PBE+D3(BJ) predicts that a sheet of Sn2GeS2Se3Te (remark: doubtful: it includes the strain energy of another functional's geometry) has an energy of mixing from Sn3S2Se3Te and Ge3S2Se3Te as such sheets of 17.42 meV/atom.